Compound & Symmetry & System & Method & ⟨d(C–Sn)⟩ over 3 Sn neighbors of the defect C [angstrom] \\
\hline
rutile SnO2 & P42/mnm & C on O's site, charge -1, C2v symmetry & PBEsol at r2SCAN's lattice & 2.070 \\